r2SCAN+rVV10 gives Bi-substituted polar orthorhombic ZrO2 with Bi on 12.5% of cation sites and 3.12% of the O sites vacant to compensate it (zero stress, single Zr28Bi4O62 SQS, homogeneous polarization switching via Pbcm, O ions crossing the cation planes) (remark: not checked against measurements) a barrier height for polarization switching of 145.9 meV per formula unit, a relative energy of the reversed state (initial state = 0, dopants not redistributed) of 28.5 meV per formula unit and a P_s along c (ΔP/2) of 70.5 μC cm⁻². HSE06 on r2SCAN+rVV10 geometries predicts that Y:HfO2 (polar Pca2_1, 12.5% cation substitution, adjacent cation planes ⊥ a filled in sequence, compensating vacancies on 3.12% of O sites) (Hf28Y4O62 cell relaxed to zero stress, P reversal in 32 f.u., lowest-energy path obtained with no constraints imposed) (remark: not checked against measurements) has a barrier height for polarization switching of 42.4 meV per formula unit. r2SCAN+rVV10 gives wurtzite AlN with Sc on 25% of the cation sites ((0001) film at 0% biaxial strain, one quasi-random Al36Sc12N48 cell, lowest unconstrained path found for polarization reversal in 48 formula units) (remark: not checked against measurements) a barrier height for polarization switching of 76.8 meV per formula unit. HSE06 on r2SCAN+rVV10 geometries predicts that boron-doped wurtzite Al0.67Sc0.33N (8.33% of cation sites) ((0001) film, -3% biaxial strain, Al28Sc16B4N48 SQS cell, homogeneous polarization switching via the h-BN-like structure) (remark: not checked against measurements) has a barrier height for polarization switching of 342.2 meV per formula unit. r²SCAN predicts that wurtzite GaN with Lu on 16.7% of the cation sites ((0001) film at +3% biaxial strain, one quasi-random Ga40Lu8N48 cell, uniform polarization reversal through the layered hexagonal structure) (remark: not checked against measurements) has a barrier height for polarization switching of 321.5 meV per formula unit, a relative energy of the reversed state (initial state = 0, dopants not redistributed) of 0.1 meV per formula unit and a P_s along c (ΔP/2) of 110.0 μC cm⁻². HSE06 on r2SCAN+rVV10 geometries predicts that orthorhombic Pca2_1 HfO2 with Gd and Sc on 6.25% and 6.25% of the cation sites and compensating V_O on 3.12% of the O sites (zero stress, single Hf28Gd2Sc2O62 SQS, lowest-energy unconstrained switching path found, 32 f.u. reversed) (remark: not checked against measurements) has a barrier height for polarization switching of 36.2 meV per formula unit. LDA gives orthorhombic Pca2_1 HfO2 with Gd and Ti on 12.5% and 6.25% of the cation sites and compensating V_O on 3.12% of the O sites (zero stress, single Hf26Gd4Ti2O62 SQS, homogeneous polarization switching via Pbcm, O ions crossing the cation planes) (remark: not checked against measurements; the polar phase is strongly distorted) a barrier height for polarization switching of 156.5 meV per formula unit, a relative energy of the reversed state (initial state = 0, dopants not redistributed) of 42.9 meV per formula unit and a P_s along c (ΔP/2) of 70.5 μC cm⁻². r²SCAN predicts that orthorhombic Pca2_1 Hf0.5Zr0.5O2 with La and Ti on 6.25% and 3.12% of the cation sites and compensating V_O on 1.56% of the O sites (zero stress, single Zr15Hf14La2TiO63 SQS, homogeneous polarization switching via Pbcm, O ions crossing the cation planes) (remark: not checked against measurements) has a barrier height for polarization switching of 142.3 meV per formula unit, a relative energy of the reversed state (initial state = 0, dopants not redistributed) of 7.2 meV per formula unit and a P_s along c (ΔP/2) of 68.1 μC cm⁻². r2SCAN+rVV10 gives Hf-substituted wurtzite AlN (cation-site fraction 12.5%) with compensating cation vacancies (cation-site fraction 4.17%) (stress-free, single Al40Hf6N48 special quasirandom structure, collective polarization reversal through the hexagonal-BN-like intermediate) (remark: not checked against measurements) a barrier height for polarization switching of 139.1 meV per formula unit, a relative energy of the reversed state (initial state = 0, dopants not redistributed) of 4.0 meV per formula unit and a P_s along c (ΔP/2) of 118.0 μC cm⁻². HSE06 on r2SCAN+rVV10 geometries predicts that o-Hf0.5Zr0.5O2 (Pca2₁, polar) ((001)-oriented film at +1% epitaxial strain, biaxial, one Hf16Zr16O64 special quasirandom structure, uniform switching through the Pbcm phase, oxygen ions passing through the cation planes) (remark: not checked against measurements) has a barrier height for polarization switching of 188.2 meV per formula unit. PBEsol predicts that wurtzite AlN with Mg on 33.3% of the cation sites and Ta on 16.7% of the cation sites (stress-free, one quasi-random Al24Mg16Ta8N48 cell, uniform polarization reversal through the layered hexagonal structure) (remark: not checked against measurements) has a barrier height for polarization switching of 7.3 meV per formula unit, a relative energy of the reversed state (initial state = 0, dopants not redistributed) of -15.0 meV per formula unit and a P_s along c (ΔP/2) of 107.7 μC cm⁻². HSE06 on r2SCAN+rVV10 geometries gives HfO2 doped with 12.5% V (cation-site basis) in the polar orthorhombic Pca2_1 phase, with 3.12% cation vacancies (cation-site basis) as charge compensation (zero stress, single Hf27V4O64 SQS, lowest-energy unconstrained switching path found, 32 f.u. reversed) (remark: not checked against measurements) a barrier height for polarization switching of 19.8 meV per formula unit. LDA predicts that Ba-substituted polar orthorhombic HfO2 with Ba on 3.12% of cation sites and 1.56% of the O sites vacant to compensate it ((001)-oriented film at +1% epitaxial strain, biaxial, one Hf31BaO63 special quasirandom structure, uniform switching in which polar layers become spacers and vice versa) (remark: not checked against measurements) has a barrier height for polarization switching of 43.8 meV per formula unit, a relative energy of the reversed state (initial state = 0, dopants not redistributed) of 26.5 meV per formula unit and a P_s along c (ΔP/2) of 49.2 μC cm⁻². HSE06 on r2SCAN+rVV10 geometries gives polar orthorhombic (Pca21) Hf0.25Zr0.75O2 (stress-free, one quasi-random Zr24Hf8O64 cell, uniform polarization reversal with oxygen crossing the cation planes, through Pbcm) (remark: not checked against measurements) a barrier height for polarization switching of 172.6 meV per formula unit. r2SCAN+rVV10 gives Pca2₁ ZrO2 with Y on 12.5% and Mo on 6.25% of the cation sites (zero external stress, single Zr26Y4Mo2O64 SQS cell, concerted ferroelectric switching via tetragonal geometry) (remark: not checked against measurements; the path passes a structure below both polar states; probably an upper bound) a barrier height for polarization switching of 15.4 meV per formula unit. r2SCAN+rVV10 predicts that polar orthorhombic (Pca21) HfO2 with Mg on 3.12% of the cation sites and compensating vacancies on 1.56% of the O sites ((111) film at -3% biaxial strain, one quasi-random Hf31MgO63 cell, lowest unconstrained path found for polarization reversal in 32 formula units) (remark: not checked against measurements; the path passes a structure below both polar states) has a barrier height for polarization switching of 23.7 meV per formula unit. LDA gives wurtzite AlN with Mg on 16.7% of the cation sites and Ta on 8.33% of the cation sites (stress-free, one quasi-random Al36Mg8Ta4N48 cell, uniform polarization reversal through the layered hexagonal structure) (remark: not checked against measurements) a barrier height for polarization switching of 103.2 meV per formula unit, a relative energy of the reversed state (initial state = 0, dopants not redistributed) of 6.4 meV per formula unit and a P_s along c (ΔP/2) of 127.8 μC cm⁻². PBEsol predicts that Pca2₁ ZrO2 with La on 3.12% and Nb on 3.12% of the cation sites (zero external stress, single Zr30LaNbO64 SQS cell, concerted ferroelectric switching via tetragonal geometry) (remark: not checked against measurements) has a barrier height for polarization switching of 34.8 meV per formula unit, a relative energy of the reversed state (initial state = 0, dopants not redistributed) of -3.8 meV per formula unit and a P_s along c (ΔP/2) of 53.3 μC cm⁻². PBEsol predicts that magnesium-doped wurtzite ZnO (33.3% of cation sites) ((0001) film, -2% biaxial strain, one Zn32Mg16O48 SQS, lowest-barrier unconstrained switching path found, 48 f.u.) (remark: not checked against measurements) has a barrier height for polarization switching of 59.7 meV per formula unit. HSE06 on r2SCAN+rVV10 geometries predicts that Pca2₁ HfO2 with Lu on 3.12% and Ta on 3.12% of the cation sites (zero stress, single Hf30LuTaO64 SQS, lowest-energy unconstrained switching path found, 32 f.u. reversed) (remark: not checked against measurements) has a barrier height for polarization switching of 69.3 meV per formula unit. HSE06 on r2SCAN+rVV10 geometries predicts that polar orthorhombic (Pca21) HfO2 with Al on 6.25% of the cation sites, Ce on 3.12% of the cation sites and compensating vacancies on 1.56% of the O sites (stress-free, one quasi-random Hf29Al2CeO63 cell, lowest unconstrained path found for polarization reversal in 32 formula units) (remark: not checked against measurements) has a barrier height for polarization switching of 32.2 meV per formula unit. LDA gives wurtzite GaN alloyed with Ca and Hf at 12.5% and 12.5% of the cation sites, respectively (stress-free, single Ga36Ca6Hf6N48 special quasirandom structure, collective polarization reversal through the hexagonal-BN-like intermediate) (remark: not checked against measurements) a barrier height for polarization switching of 262.5 meV per formula unit, a relative energy of the reversed state (initial state = 0, dopants not redistributed) of -3.4 meV per formula unit and a P_s along c (ΔP/2) of 120.7 μC cm⁻². r2SCAN+rVV10 predicts that ZrO2 in the polar orthorhombic Pca2_1 structure with Sc replacing 6.25% of the cations and O vacancies on 1.56% (compensating) and 1.56% (uncompensated) of the O sites (zero stress, single Zr30Sc2O62 SQS, homogeneous polarization switching via Pbcm, O ions crossing the cation planes) (remark: not checked against measurements) has a barrier height for polarization switching of 130.1 meV per formula unit, a relative energy of the reversed state (initial state = 0, dopants not redistributed) of 10.7 meV per formula unit and a P_s along c (ΔP/2) of 66.3 μC cm⁻². HSE06 on r2SCAN+rVV10 geometries predicts that Mn-substituted polar orthorhombic ZrO2 with Mn on 9.38% of cation sites and 4.69% of the O sites vacant to compensate it (zero external stress, single Zr29Mn3O61 SQS cell, concerted ferroelectric switching via tetragonal geometry) (remark: not checked against measurements; a more distorted form of the stress-free polar phase is lower; probably an upper bound; an electronic state is unsure; the tetragonal structure is no minimum here, so the path may pass by others) has a barrier height for polarization switching of 15.0 meV per formula unit. HSE06 on r2SCAN+rVV10 geometries predicts that Y- and F-doped o-HfO2 (Pca2₁), Y on 6.25% of cation sites and F on 3.12% of anion sites (zero stress, single Hf30Y2O62F2 SQS, lowest-energy unconstrained switching path found, 32 f.u. reversed) (remark: not checked against measurements) has a barrier height for polarization switching of 58.9 meV per formula unit. r²SCAN predicts that Lu-substituted polar orthorhombic ZrO2 with Lu on 6.25% of cation sites and 1.56% of the O sites vacant to compensate it (zero stress, single Zr30Lu2O63 SQS, lowest-energy unconstrained switching path found, 32 f.u. reversed) (remark: not checked against measurements) has a barrier height for polarization switching of 27.5 meV per formula unit. r2SCAN+rVV10 gives Bi-substituted polar orthorhombic HfO2 with Bi on 12.5% of cation sites and 3.12% of the O sites vacant to compensate it (fully relaxed at zero stress, one Hf28Bi4O62 special quasirandom structure, uniform switching path that exchanges the polar and spacer layers) (remark: not checked against measurements) a barrier height for polarization switching of 43.9 meV per formula unit, a relative energy of the reversed state (initial state = 0, dopants not redistributed) of 26.7 meV per formula unit and a P_s along c (ΔP/2) of 41.5 μC cm⁻². r2SCAN+rVV10 gives polar orthorhombic (Pca21) Hf0.5Zr0.5O2 with Al on 6.25% of the cation sites, Y on 6.25% of the cation sites and compensating vacancies on 3.12% of the O sites (stress-free, one quasi-random Hf14Zr14Al2Y2O62 cell, lowest unconstrained path found for polarization reversal in 32 formula units) (remark: not checked against measurements) a barrier height for polarization switching of 50.0 meV per formula unit. r2SCAN+rVV10 gives indium-doped wurtzite GaN (25% of cation sites) (stress-free, single Ga36In12N48 special quasirandom structure, collective polarization reversal through the hexagonal-BN-like intermediate) (remark: not checked against measurements) a barrier height for polarization switching of 439.1 meV per formula unit, a relative energy of the reversed state (initial state = 0, dopants not redistributed) of 0.7 meV per formula unit and a P_s along c (ΔP/2) of 126.2 μC cm⁻². LDA predicts that wurtzite Al0.75Sc0.25N with Y on 8.33% of the cation sites ((0001) film at +2% biaxial strain, one quasi-random Al32Sc12Y4N48 cell, uniform polarization reversal through the layered hexagonal structure) (remark: not checked against measurements) has a barrier height for polarization switching of 115.8 meV per formula unit and a relative energy of the reversed state (initial state = 0, dopants not redistributed) of 13.0 meV per formula unit. LDA predicts that HfO2 (Pca2₁) doped with Zr at 25% of the cation sublattice (zero stress, single Hf24Zr8O64 SQS, homogeneous polarization switching via Pbcm, O ions crossing the cation planes) (remark: not checked against measurements) has a barrier height for polarization switching of 157.2 meV per formula unit, a relative energy of the reversed state (initial state = 0, dopants not redistributed) of 0.0 meV per formula unit and a P_s along c (ΔP/2) of 67.0 μC cm⁻². r2SCAN+rVV10 gives Hf0.5Zr0.5O2 (Pca2₁) doped with Ti at 6.25% of the cation sublattice ((111)-oriented film at +3% epitaxial strain, biaxial, one Hf15Zr15Ti2O64 special quasirandom structure, uniform switching through the Pbcm phase, oxygen ions passing through the cation planes) (remark: not checked against measurements) a barrier height for polarization switching of 176.8 meV per formula unit, a relative energy of the reversed state (initial state = 0, dopants not redistributed) of 6.1 meV per formula unit, a P_s along c (ΔP/2) of 79.3 μC cm⁻² and an out-of-plane spontaneous polarization of 44.8 μC cm⁻².